Simulation summary

Compound & Symmetry & System & Functional & Shortest Ta–Al bond length, q = +2 [Å] \\
\hline
Al4 As1 Sb3 & No. 215 & Ta_i, chemically ordered alloy & HSE06 & 2.81 \\